formula  space group  method  result
La2MgRuO6  R-3  DFT-r2SCAN  average on-site force constant of La 156 N/m; average on-site force constant of Mg 192 N/m; average on-site force constant of Ru 543 N/m; average on-site force constant of O 167 N/m
spinel Y$_{2}$CdSe$_{4}$  Fd-3m  r2SCAN+rVV10  average on-site force constant of Y 125 N/m; average on-site force constant of Cd 77 N/m; average on-site force constant of Se 101 N/m
BaLa$_{2}$(TeO$_{6}$)(O$_{2}$)  P-1  DFT-r2SCAN  average on-site force constant of Ba 88 N/m; average on-site force constant of La 211 N/m; average on-site force constant of Te 735 N/m; average on-site force constant of O 186 N/m
arupite (Ni$_{3}$(PO$_{4}$)$_{2}$·8H$_{2}$O)  -  r2SCAN+U+rVV10  average on-site force constant of Ni 221 N/m; average on-site force constant of H 250 N/m; average on-site force constant of P 989 N/m; average on-site force constant of O 447 N/m
BiCoSbO$_{6}$  P4$_{2}$nm  r2SCAN+U  average on-site force constant of Bi 428 N/m; average on-site force constant of Co 178 N/m; average on-site force constant of Sb 502 N/m; average on-site force constant of O 207 N/m
AgPN$_{2}$  I-42d  DFT-r2SCAN  average on-site force constant of Ag 71 N/m; average on-site force constant of P 666 N/m; average on-site force constant of N 394 N/m
Mn3Sb4(N2H4)2(OH)2S8  P-1  r2SCAN+rVV10  average on-site force constant of Mn 111 N/m; average on-site force constant of Sb 148 N/m; average on-site force constant of O 344 N/m; average on-site force constant of N 746 N/m; average on-site force constant of H 263 N/m; average on-site force constant of S 104 N/m
Mn$_{3}$WO$_{6}$ (manganese tungsten oxide)  R3  r2SCAN+U  average on-site force constant of Mn 139 N/m; average on-site force constant of W 589 N/m; average on-site force constant of O 197 N/m